Calculated properties

Compound	Case	Functional	Remark	F 1s core ionization energy (relative to the vacuum level of the surface with no adsorbate, calibrated using one experimental peak) [eV]
amorphous Al2O3 bearing 7.2 fluorine atoms per square nanometer	F atom (bonded to C, and to Al of the surface) of intact adsorbed CHF3, coverage 0.90 per nm²	r2SCAN ΔSCF on r2SCAN+rVV10 geometries	its lab check passed, but had no case like this; one small patch, and a learned potential made the glass; the surface is metastable, as it has a lower form	694.93
(101)-oriented α-cristobalite SiO2 with surface concentrations of 2.4 × 10¹⁴ OSi(CH3)3/cm² and 2.4 × 10¹⁴ OH/cm²	F atom (in C4F6; bonded to C; F-C 1.31 Å; one of 3 alike) of reacted hexafluorobutadiene (turned into C5H3F6 (with CH3 from the slab, on Si)), coverage 0.61 per nm²	HSE06 ΔSCF on r2SCAN+rVV10 geometries	its lab check passed, but had no case like this; one of several forms of this termination; other products may be lower	693.10
amorphous HfO2 with a surface OH density of 6.7 nm⁻²	F atom (bonded to Hf of the surface; accepting an H bond from O) of reacted HF (split into F (on Hf) and H (on O)), coverage 0.84 per nm²	r2SCAN ΔSCF on r2SCAN+rVV10 geometries	its lab check passed, but had no case like this; one small patch, and a learned potential made the glass; other products may be lower	688.76